alpha-alumina, Ru_i defect, charge +2, atom: Al with 6 O at 1.81 to 2.07 Å and 1 Ru at 2.27 Å, 2.3 Å from the defect | HSE06 ΔSCF on r2SCAN geometries (remark: such values missed their lab check, which had only other elements) | change in aluminum 2p binding energy from its perfect-crystal value: 0.91 eV
wurtzite AlN [P63mc], W on Al's site, charge +3, atom: Al with 4 N at 1.86 to 2.02 Å, 3.2 Å from the defect | PBEsol ΔSCF on r2SCAN geometries (remark: such values missed their lab check, which had only other elements) | change in aluminum 2p binding energy from its perfect-crystal value: 1.64 eV